{"formula": "monoclinic WO2", "xc": "rVV10", "magnetic moment per atom [μB/atom]": 0.00}
{"formula": "cubic Mo4GaS8", "xc": "optB86b-vdW", "magnetic moment per atom [μB/atom]": 0.08}